## orthorhombic AlGa<sub>2</sub>InO<sub>6</sub> (Pbca)
r2SCAN results
density ρ: 5.51 g/cm^3
energy above the lowest-energy combination of other phases: 59 meV atom⁻¹
cohesive energy: 5.15 eV atom⁻¹

## orthorhombic Mo<sub>4</sub>Si (Cmmm)
r2SCAN results
net spin moment: 0.00 μB per atom

## orthorhombic Cd<sub>2</sub>Ga<sub>3</sub>P<sub>3</sub>Se<sub>2</sub> (Imm2)
r2SCAN+rVV10 results
net spin moment: 0.00 μB per atom

## triclinic GaI<sub>6</sub>Re (P-1)
r2SCAN+rVV10 results
volume per atom: 42.2 Å3/atom

## orthorhombic N<sub>4</sub>NaNb<sub>2</sub>Ta (Pmma)
r2SCAN results
shear elastic modulus: 190 GPa
Young's modulus (Y): 462 GPa

## tetragonal AuCuGeSe<sub>3</sub> (P-4)
r2SCAN+rVV10 results
volume per atom: 22.5 Å3/atom

## orthorhombic AuKO<sub>2</sub> (Cmce)
HSE06 results
calculated band-gap energy: 3.32 eV

## trigonal C<sub>2</sub>N<sub>6</sub>Sc<sub>3</sub>Y<sub>6</sub> (P-31m)
r2SCAN+rVV10 results
remark: the magnetic order is undecided
net spin moment: 0.06 μB per atom

## rhombohedral Ge<sub>3</sub>MoN<sub>4</sub> (R3m)
r2SCAN results
volume per atom: 12.6 Å3/atom

## trigonal CHf<sub>6</sub>Zr<sub>2</sub> (P-3m1)
r2SCAN results
formation energy: -0.23 eV atom⁻¹

## Ni3BIO8 (R-3m)
r2SCAN+U results
calculated minimum vertical gap between the valence and conduction bands: 2.29 eV

## monoclinic AgInSe<sub>4</sub>Zn<sub>2</sub> (Pc)
r2SCAN+rVV10 results
formation energy: -0.65 eV atom⁻¹